{"compound": "ordered Sn0.5Ge0.5Te(100)", "space_group": "Fdd2, no. 43", "system": "6.5 Å film", "method": "DFT (PBEsol)", "calculated energy band gap [eV]": 0.0}
{"compound": "Ag8Al3", "space_group": "C2/m, no. 12", "method": "MS1", "calculated energy band gap [eV]": 0.0}
{"compound": "TiPd", "system": "(010) thin film, about 11 Å thick (on the ordered crystal's own axes), with Pt for the outermost Pd", "method": "HSE06 hybrid DFT", "calculated energy band gap [eV]": 0.0}
{"compound": "Zr3Pt3ZnAl2", "system": "(010) thin film, about 12 Å thick ({10-10} on the underlying hexagonal axes), with Cu for the outermost Pt", "method": "HISS+SOC", "calculated energy band gap [eV]": 0.0}
{"compound": "B8 barium oxide(10-10)", "system": "6.5 Å film", "expt.": "bulk BaO (rocksalt, Fm-3m): band gap 4.0 eV", "method": "HISS", "calculated energy band gap [eV]": 2.4}
{"compound": "ordered Hg0.25Zn0.75Te", "space_group": "Pmm2, no. 25", "method": "DFT-LDA", "calculated energy band gap [eV]": 0.5}
{"compound": "Pd3Se(100)", "space_group": "Cmcm, no. 63", "system": "7.7 Å film", "method": "HISS", "calculated energy band gap [eV]": 0.0}
{"compound": "MgLa3Y2", "space_group": "P4/mmm, no. 123", "method": "r2SCAN meta-GGA", "calculated energy band gap [eV]": 0.0}
{"compound": "K2CdSnS4(100)", "space_group": "C2, no. 5", "system": "17.7 Å film", "expt.": "bulk K2CdSnS4 (monoclinic): band gap 2.2 eV", "method": "DFT (PBEsol)", "calculated energy band gap [eV]": 1.8}
{"compound": "H2P2ZrO6", "space_group": "P-3, no. 147", "system": "ultrathin sheet, 2 layers", "method": "DFT-LDA", "calculated energy band gap [eV]": 4.6}
{"compound": "Mg2LaSnGe", "system": "(100) film, about 9 Å thick", "method": "HISS", "calculated energy band gap [eV]": 0.0}
{"compound": "TaAuAg(110)", "space_group": "P4/nmm, no. 129", "system": "4.0 Å film", "method": "HSE06 hybrid DFT", "calculated energy band gap [eV]": 0.0}
{"compound": "Zr4ZnGa", "space_group": "P4/mcc", "system": "(101) surface, 6.1 Å film", "method": "DFT (PBEsol)", "calculated energy band gap [eV]": 0.0}
{"compound": "Cd3Hg2S3Se2(100)", "space_group": "C2, no. 5", "system": "18.8 Å film", "method": "r2SCAN+rVV10", "calculated energy band gap [eV]": 0.9}
{"compound": "InAl3N2As2", "space_group": "P3m1, no. 156", "method": "HSE12s", "calculated energy band gap [eV]": 0.0}
{"compound": "Sn2Se3", "space_group": "P-3m1", "system": "sheet, 1 layer", "method": "rVV10", "calculated energy band gap [eV]": 0.0}